cesium chloride (CsCl2) (I4/mmm, no. 139)
functional: HSE06
average volume per atom: 42.9 Å3/atom

zirconium germanide (ZrGe) (Cmcm, no. 63)
functional: HSEsol+SOC
DOS within ~0.2 eV of EF: 0.276 states/eV per atom
mean Fermi speed: 4.347 10⁵ m/s